DFT results

compound	symmetry	method	remark	top zone-centre optical mode [cm^-1]
tetragonal CuRuSrSi$_2$	I$\bar{4}$m2	PET-OMat-S (machine-learned potential)	without LO-TO splitting	335